Computed values

## chromium aluminum carbide MAX phase (P63/mmc)
PBEsol, at 300 K with vibrations results
volume at 300 K with vibrations by PBEsol: 10.90 Å³ per atom